Computed values

Within r²SCAN, monoclinic Zn$_{2}$Cu$_{5}$ (C2/c, no. 15) is found to have a resistivity times mean free path along worst axis of 11.6 ×10⁻¹⁶ Ω m². tetragonal Ti$_{2}$CN (P4/mmm, no. 123) was studied in r²SCAN, where its resistivity times mean free path along worst axis equals 9.58 ×10⁻¹⁶ Ω m². orthorhombic Al$_{5}$Ag$_{5}$La$_{2}$ (Pmmm, no. 47) was studied in r²SCAN, where its resistivity times mean free path along worst axis equals 19.7 ×10⁻¹⁶ Ω m². tetragonal Pb$_{3}$Mg$_{5}$K$_{2}$ (I4/mmm, no. 139) was studied in r²SCAN, where its resistivity times mean free path along worst axis equals 598 ×10⁻¹⁶ Ω m².